DFT-HSE06 run on TiTaNb2N4 [P4mm], neutral N vacancy (next to 1 Nb, 1 Ta and 4 Ti), 32-atom cell, from the pure elements (remark: doubtful: it includes the strain energy of another functional's geometry) finished: defect formation enthalpy ΔHf = 2.4 eV
SOGGA run on monoclinic In5AlP5As [Pm], substitutional Hg on the In site (Hg_In) (site 1 of 5), 1 in 20 finished: calculated largest energy gap near the Fermi level = 0.597 eV, calculated occupied-unoccupied gap = 0.000 eV
rev-vdW-DF2 run on 9R-BaRuO3 [R-3m] finished: density of states N(E) averaged over approximately EF ± 0.4 eV = 0.596 states/eV per atom
HSEsol run on monoclinic Pd2GeO6 [C2/m], sheet, 3 layers finished: calculated smallest direct gap = 3.232 eV, mh* (harmonic average over directions) = 2.202 m0
DFT-PBEsol run on monoclinic Al8P5Bi3 [Pm] finished: formation energy = -0.2 eV/atom
DFT-PBEsol run on monoclinic Ta2PtPd4 [C2/m] finished: formation energy = -0.5 eV/atom
r2SCAN-L run on cubic MnFeSi2 [Fm-3m], substitutional Re on the Mn site (Re_Mn), 1 in 8 finished: density of states N(E) averaged over approximately EF ± 0.4 eV = 0.731 states/eV per atom
HSE03 run on monoclinic NiNbO4 (001) [C2/m], 12.2 Å film (remark: doubtful) finished: electron work function = 6.9 eV
DFT-HSE06 run on Sr2ScSbO6 [C2/m], neutral Li interstitial, 30-atom cell finished: calculated largest energy gap near the Fermi level = 5.181 eV, calculated occupied-unoccupied gap = 0.000 eV
DFT-PBEsol run on cubic Mg3N2, substitutional Br on the N site (Br_N) (site 2 of 2), 1 in 16 finished: calculated occupied-unoccupied gap = 0.000 eV
DFT (LDA) run on monoclinic AgBi2Se3Cl (010) [P21/m], 10.2 Å film finished: E_vac − E_VBM = 5.3 eV
HSE12s run on Ti2Co, (001) film, about 10 Å thick ({100} on the underlying cubic axes) finished: density of states N(E) averaged over approximately EF ± 0.2 eV = 0.315 states/eV per atom, spin polarization near the Fermi level = 44.79 %, maximum local spin moment = 1.767 μB
DFT-PBEsol run on orthorhombic MgCd2Hg2Te5 (010) [Imm2], 9.2 Å film finished: surface energy = 0.2 J m-2
DFT-r2SCAN run on tetragonal Sc2MnGe2 (100) [P4/mbm], 6.5 Å film (remark: not the ground state) finished: density of states N(E) averaged over approximately EF ± 0.2 eV = 0.655 states/eV per atom, maximum local spin moment = 4.207 μB
DFT-PBEsol run on Mg6Bi2N [Fm-3m], (111) surface, 15.6 Å film finished: electron work function = 3.5 eV
DFT-r2SCAN run on Mg2YAu2 [I4/mmm] finished: unit-cell parameter a = 4.093 Å, unit cell dimension c = 12.72 Å